Task: estimate the PBEsol result for rutile TiO2 with 2 Ga for Ti and 1 O vacancy in 8 formula units (lowest arrangement found, (110) film clamped to the lattice of SnO2, space group P1, the ideal rutile cell's axes a ≤ b, single domain at 0 K and fixed strain) (remark: the same calculation in r2SCAN+rVV10 missed its lab check; for one orientation of the dopants; the cell is polar, so this may be a frozen ferroelectric's response; undoped rutile TiO2 comes out much too soft).
Answer: min. principal dielectric constant (static) 34.1, principal static dielectric constant ε_2 (ε_1 ≤ ε_2 ≤ ε_3) 38.9 and maximum static dielectric eigenvalue ε_max 41.5

Q: What does rev-vdW-DF2 give for the elementary step CH2OH* + * → HCHO* + H* on Co(0001) (remark: not checked against measurements)?
A: The energy of reaction with all species adsorbed separately is -0.50 eV.

Task: estimate the transition-state theory on PBEsol result for an isolated Mo adatom on 2 ML of pseudomorphic Cu on Rh(111) (remark: not checked against measurements; the adatom is metastable, as it's lower once it enters or rearranges the surface; functionals disagree on its spin; the added element's arrangement is assumed; the prefactor is assumed, and may be tenfold off).
Answer: Γ_ex per path for adatom exchange with a surface atom at 25 °C 9e+07 s⁻¹, Γ_ex per path for adatom exchange with a surface atom at 100 °C 8.6e+08 s⁻¹, Γ_ex per path for adatom exchange with a surface atom at 250 °C 1.1e+10 s⁻¹ and Γ_ex per path for adatom exchange with a surface atom at 400 °C 4.8e+10 s⁻¹

Task: estimate the r2SCAN result for Gd-doped wurtzite AlN with Gd on 33.3% of cation sites (ε = -3% (biaxial), (0001) film, Al32Gd16N48 SQS supercell, collective wurtzite-to-wurtzite inversion via the layered-hexagonal geometry) (remark: not checked against measurements).
Answer: energy barrier for polarization reversal 454.9 meV per formula unit and energy offset of the reversed-polarization state from the starting state, without dopant migration 7.4 meV per formula unit

Q: What does transition-state theory on HSE06-D3(BJ)//r²SCAN+rVV10 give for the reaction MoO2Cl* + H2 → MoHOCl(OH)* on a-TiO2 (4.1 OH/nm²) bearing O-MoO2Cl* from O-H* + MoO2Cl2 → O-MoO2Cl* + HCl (at a gas pressure of 10 Pa, in a 1.46 nm² simulation cell) (remark: not checked against measurements; one patch of a glass that a learned potential made; the precursor's own reaction is doubtful; the product can fall back, so it assumes a further step that takes 1 s; with estimated vibrations)?
A: The log10 of the net turnover frequency in s⁻¹ at 150 °C, neglecting competing reactions is -17.0, the log10 of the net turnover frequency in s⁻¹ at 250 °C, neglecting competing reactions is -13.4, the log10 of the net turnover frequency in s⁻¹ at 350 °C, neglecting competing reactions is -12.6 and the log10 of the net turnover frequency in s⁻¹ at 450 °C, neglecting competing reactions is -12.5.

Q: What does transition-state theory on optB88-vdW//r²SCAN+rVV10 give for the reaction Mo(NtBu)2(NMe2)2 → Mo(NtBu)(NMe2)2* + NtBu* (Mo(NtBu)2(NMe2)2 = bis(tert-butylimido)bis(dimethylamido)molybdenum) at a full inhibitor layer of pyridine (bound by pyridine → C5H4N* + ½ H2; 4.7 per nm²), less one molecule per cell, on clean tungsten (110) surface (at a gas pressure of 10 Pa, in a 1.48 nm² simulation cell) (remark: not checked against measurements; from a constrained structure, not a true saddle; the inhibitors move aside, over an unknown barrier; with estimated vibrations)?
A: The log10 of the rate constant from the adsorbed state in s⁻¹ at 250 °C is -41.4.

Task: estimate the transition-state theory on HSE06-D3(BJ)//r²SCAN+rVV10 result for 1-hexyne adsorbed on amorphous SiO2 with a methylated surface, used as a model of SiOCH, having 2.8 Si-CH3 and 1.4 OH per square nanometer (1.45 nm² supercell) (remark: not checked against measurements; one patch of a glass that a learned potential made; the slab may have a lower form).
Answer: activation energy of non-dissociative desorption at 250 °C (Arrhenius) 0.76 eV, common logarithm of k_des in s⁻¹ for the molecularly adsorbed species leaving intact at 150 °C 8.1, common logarithm of k_des in s⁻¹ for the molecularly adsorbed species leaving intact at 250 °C 9.9, common logarithm of k_des in s⁻¹ for the molecularly adsorbed species leaving intact at 350 °C 11.0 and common logarithm of k_des in s⁻¹ for the molecularly adsorbed species leaving intact at 450 °C 11.9

Task: estimate the r2SCAN result for interstitial Re in amorphous Ta4N5 (initially placed in the largest voids and relaxed, averaged over sites) (remark: not checked against measurements; a learned potential made the glass; the glass settled further at some sites).
Answer: solution energy relative to bulk Re 1.66 eV

Task: estimate the ωB97M-V/C-PCM//B3LYP-D4 result for hydrolytic Si–N scission by liquid H2O in a Si(OH)3-NHSiF3 cluster representing silicon nitride (pure water, 3 explicit water molecules added, via the associative pathway) (remark: this method missed its lab check; the change with temperature is unreliable; ωB97M-V's Si-N barriers are far below those from measured etch rates).
Answer: log10(k_Eyring/s⁻¹) per bond at 80 °C in pure water -2.7 and log10(k_Eyring/s⁻¹) per bond at 160 °C in pure water -1.8

Task: estimate the r²SCAN-D4//PBE0-D3(BJ) result for the gas-phase reaction Si(iPr)(OMe)3 → Si(OMe)3 + iPr.
Answer: DH_298 (bond dissociation enthalpy) 334.1 kJ mol⁻¹

Task: estimate the ωB97M-V//ωB97X-D3(BJ) result for the gas-phase dissociation Mo(EtCp)(NO)⁻ → Mo(EtCp) + NO⁻ (remark: not checked against measurements).
Answer: dissociation energy D_0 4.43 eV

Q: What does PBEsol give for an ordered alloy with In substituting for 1 of 8 Al atoms in AlN (aluminum nitride) (space group P6_3mc, No. 186) (hexagonal wurtzite, P3m1-symmetric Al7InN8 cell with no net charge, shear deformation in the (10-10)[-12-10] system, otherwise stress-free) (remark: not checked against measurements; earlier instabilities weren't tested)?
A: The theoretical strength in shear τ_th (first local maximum of the Cauchy stress) is 15.6 GPa, the engineering shear strain γ_m corresponding to the stress maximum is 21 % and the solute-induced relative change in the ideal shear strength (ISS) of the host is -7.1 %.

Q: What does optB88-vdW//rev-vdW-DF2 give for cyclo[CH(SiI3)CHCHCHCH] adsorbed on Si-terminated C54-TiSi2(111) (remark: the same calculation in rev-vdW-DF2 missed its lab check on binding energies)?
A: The ΔG of adsorption at 200 °C and a pressure of 10 Pa, harmonic adsorbate model is 0.45 eV, the ΔG of adsorption at 300 °C and a pressure of 10 Pa, harmonic adsorbate model is 0.78 eV and the ΔG of adsorption at 400 °C and a pressure of 10 Pa, harmonic adsorbate model is 1.10 eV.

Q: What does ωB97M-V/SMD//B3LYP-D4 give for the reaction in which OH⁻, accompanied by N(CH3)4⁺, splits the Si–N bond of the silicon nitride model fragment Si(NHSiH3)2(OH)-NHSiH3 in an aqueous medium (extra explicit H2O: 3, etchant: 1 mol/L, preassociated, mechanism: associative, path: alternative to lowest found) (remark: this method missed its lab check; ωB97M-V's Si-N barriers are far below those from measured etch rates)?
A: The maximum Gibbs energy rise from the reactants or any minimum to a later transition state at 25 °C is 62.0 kJ mol⁻¹.

Task: estimate the harmonic transition-state theory on optB88-vdW//rev-vdW-DF2 result for the reaction CH3C(CH2)C(CH3)CH3* → dmbd* + H* on Al-terminated RuAl(100) (dmbd: 2,3-dimethylbutadiene) (remark: the same calculation in rev-vdW-DF2 missed its lab check on barriers).
Answer: log10 of the rate constant of the forward reaction in s⁻¹ at 200 °C 1.0, log10 of the rate constant of the forward reaction in s⁻¹ at 300 °C 3.0, log10 of the rate constant of the forward reaction in s⁻¹ at 400 °C 4.5 and log₁₀(k_−1/s⁻¹), reverse step, per site with θ = 1 for each reacting adsorbate, T = 300 °C 0.9

Q: What does r²SCAN+rVV10 give for the SiHCl3 adsorption complex on OH-covered amorphous InGaZnO4, with 6.9 OH groups/nm² (coverage 0.86 × 10¹⁴ cm⁻², molecular state) (remark: one small patch, and a learned potential made the glass; the surface is metastable, as it has a lower form; at best metastable, as a reacted form is lower in r2SCAN+rVV10; a bond of the surface opens)?
A: The slab deformation energy is 2.70 eV, the ΔE_def of the adsorbate is 2.71 eV, the interaction energy of the deformed adsorbate and surface is -6.75 eV, the E_ads,nl (nonlocal dispersion part of the adsorption energy) is -0.55 eV, the ZPE change on adsorption is 0.02 eV and the highest harmonic wavenumber of the adsorbate is 1649 cm^-1.

Task: estimate the HSE06 on r²SCAN geometries result for an O atom (bonded to 3 In; to 4 In without the defect; 2.90 Å from the defect) at interstitial H (charge -1; as a hydroxyl; nearest metals In at 2.4 Å, In at 2.5 Å, In at 2.6 Å, In at 2.8 Å and In at 3.1 Å) in a-In2O3 (remark: such values missed their lab check; a learned potential made the glass; the structure isn't a minimum in HSE06; metals trap two of the electrons, and in HSE06 such forms are almost never as stable as charge +1; includes a lasting rearrangement of the glass).
Answer: ¹⁷O quadrupolar coupling constant C_Q 5.09 MHz

Task: estimate the rev-vdW-DF2 result for NiO2 (nickel dioxide) (space group R-3m, No. 166) (remark: not checked against measurements).
Answer: formation enthalpy -0.80 eV per atom

Q: What does rev-vdW-DF2 give for the transition state for diffusion of H into the stepped Mo(321) surface (the most weakly bound atom of an adsorbed layer of 14.4 H atoms/nm² (8 per cell), with the others left on the surface, between its most stable site up to 2.15 Å deep and that 2.15 to 4.3 Å deep)?
A: The H vib. freq. (fixed host, lower of 2 modes ⊥ to path) is 1317 cm^-1 and the vibrational wavenumber of H in the frozen host (upper of two modes normal to the path) is 2012 cm^-1.

Task: estimate the r²SCAN+rVV10 with PBEsol's Born charges and ε∞ result for a TiO2/ZrO2 superlattice (rutile phase, (100) stacking) (1 and 1 cation planes in turn, stress-free, space group Cmc21, the ideal rutile cell's axes, single domain at 0 K and fixed strain) (remark: this method missed its lab check; the cell is polar, so this may be a frozen ferroelectric's response; undoped rutile TiO2 comes out much too soft).
Answer: mean static dielectric constant ε_0 43.0, static ε_r normal to the layers 42.2, static κ along the a axis 42.2, static dielectric constant along b 42.2 and static ε_r along c 44.6

Task: estimate the RPBE result for the vacancy-mediated jump of one Ga solute atom into an adjacent vacant Au site in Au (gold) (space group Fm-3m, No. 225) (2.92 Å hop along (0, 0.5, 0.5) in fractional coordinates) (remark: not checked against measurements).
Answer: saddle-point energy relative to the initial state 0.10 eV

Task: estimate the HSE06-D3(BJ)//r²SCAN+rVV10 result for the etch step (*N)2(*NH)SiF + H2O(g) → (*N)2SiF(OH)···*NH2 (H2O adding across the Si-N back bond (to *NH)) on β-Si3N4(0001) slab covered with 6.0 F/nm² and 6.0 NH/nm² (1.50 nm² surface cell) (remark: not checked against measurements).
Answer: ΔE_ads prior to reaction (< 0 when bound) -0.39 eV and relative energy of the product (separated reactants = 0) 0.68 eV

Task: estimate the ωB97M-V/SMD//B3LYP-D4 result for the first intermediate in the aqueous cleavage of the Si-Si bond of SiH3-SiH3 (a cluster model of silicon) by OH⁻ with N(CH3)4⁺ (3 further explicit waters, etchant at 1 mol/L, its parts already together, associative path; at this point: adduct).
Answer: WBI of the Si–Si bond to the leaving group 0.97, IAO charge on the central Si atom 0.54 e, IAO charge on the leaving Si 0.31 e and Wiberg bond index (WBI) for the new Si-O bond 0.36

Q: What does r2SCAN give for diffusion of the Rh vacancy in bulk RhAl (remark: this method missed its lab check)?
A: The migration energy (E_m) is 3.64 eV.

Q: What does r²SCAN+rVV10 give for the reaction Ru(EtCp)2 → C14H17Ru* + H* (by C-H scission; Ru(EtCp)2 = bis(ethylcyclopentadienyl)ruthenium) at a full inhibitor layer of iodoethane (bound by EtI → C2H5* + I*; 2.7 per nm²) on clean copper (111) surface (1.48 nm² supercell)?
A: The C–H distance between the reacting atoms in the transition state is 1.81 Å, the H–Cu distance between the reacting atoms in the transition state is 1.98 Å and the C–Cu distance between the reacting atoms in the transition state is 2.05 Å.

Task: estimate the B2GP-PLYP-D3(BJ)//ωB97X-D3(BJ) result for gaseous IrCp(cod) (name: (1,5-cyclooctadiene)(cyclopentadienyl)iridium) (remark: not checked against measurements; the ion is at best metastable).
Answer: adiabatic electron affinity E_ea -0.68 eV and anion VDE 0.31 eV

Q: What does PBE0-D3(BJ)//ωB97X-D3(BJ) give for the pre-reaction complex of the gas-phase reaction MoOF4 + Si(OCH3)(OSiH3)3 → MoO(CH3O)F3 + SiF(OSiH3)3 (singlet; second reactant: a molecular model of a methoxy group; surface modeled: silica) (remark: not checked against measurements)?
A: The H − H(separated reactants) at 298 K is -68.8 kJ mol⁻¹.

Task: estimate the HSE06 result for MoSi2-type Zr2Pd (space group I4/mmm) (r2SCAN structure).
Answer: G/A (ballistic) across (001) 0.533 ×10¹⁵ S/m², G/A (ballistic) across (100) 0.621 ×10¹⁵ S/m², G/A (ballistic) across (110) 0.605 ×10¹⁵ S/m², G/A (ballistic) across (101) 0.613 ×10¹⁵ S/m² and G/A (ballistic) across (111) 0.603 ×10¹⁵ S/m²

Task: estimate the transition-state theory on r²SCAN+rVV10 (no better than guessing on published processes) result for the initial uptake of HfCl4 after the inhibitor trimethoxy(propyl)silane (100 Pa; a layer with a one-molecule gap in each cell wherever it stays) on bare Cu(111) versus hydroxylated monoclinic ZrO2(-111), with 4.5 bridging OH per nm² (precursor at 10 Pa) (remark: this method missed its lab check on sticking probabilities; first steps on ideal surfaces, not a film's selectivity; the limits are for a further step that takes 1 s or no time; this approach missed its lab check on selectivity; uptake on ZrO2 is rough).
Answer: lower bound on log10(r_uptake on Cu(111) / r_uptake on ZrO2) at 150 °C -3.0, lower bound on log10(r_uptake on Cu(111) / r_uptake on ZrO2) at 250 °C -5.5, lower bound on log10(r_uptake on Cu(111) / r_uptake on ZrO2) at 350 °C -7.2, upper limit of the log10 uptake-rate ratio Cu(111)/ZrO2 at 150 °C 0.0, upper limit of the log10 uptake-rate ratio Cu(111)/ZrO2 at 250 °C 0.0 and upper limit of the log10 uptake-rate ratio Cu(111)/ZrO2 at 350 °C 0.0

Q: What does r²SCAN+rVV10 give for interstitial Cu in 2H-WS2 (space group P63/mmc)?
A: The Bader charge on Cu for defect charge state q = +1 is 0.58 e.

Q: What does PBEsol (partly with r²SCAN force constants) + T-matrix and Boltzmann transport give for W_Al in corundum (aluminum oxide) (1×10^20 uncharged defects per cm³, each with 3 unpaired electrons, mean over directions) (remark: the same calculation in r2SCAN missed its lab check; leaves out scattering by the defect's spin or reorientation; may not be converged in the phonon mesh)?
A: The phonon heat conductivity at a temperature of 200 K is 36.1 W/(m·K), the phonon heat conductivity at a temperature of 400 K is 18.4 W/(m·K) and the phonon heat conductivity at a temperature of 600 K is 12.9 W/(m·K).

Q: What does r2SCAN give for Rh_Ti in tetragonal BTO (space group P4mm, No. 99) (remark: the perfect host is probably unstable at 0 K; the spin is unsure)?
A: The on-site magnetic moment of Rh in the +1 charge state, integrated over the PAW sphere is 1.06 μ_B, the on-site magnetic moment of Rh in the 0 charge state, integrated over the PAW sphere is 0.60 μ_B and the on-site magnetic moment of Rh in the -2 charge state, integrated over the PAW sphere is 0.81 μ_B.